Calculated properties

formula & system & method & quadrupole coupling eQVzz/h of ²⁵Mg [MHz] & net spin on the atom (in its Voronoi cell) [electrons] & net s spin on the atom (in its PAW sphere) [electrons] & net p spin on the atom (in its PAW sphere) [electrons] & net d spin on the atom (in its PAW sphere) [electrons] \\
\hline
rock-salt MgO & Au atom occupying a Mg lattice site (AuMg), charge +2, spin 1/2, about D4h symmetry, nucleus: Mg with 6 O at 2.04 to 2.11 Å, 4.29 Å from the atom with the most spin, mean of 2 alike & HSE06 & -0.76 & 0.011 & 0.001 & 0.003 & 0.002 \\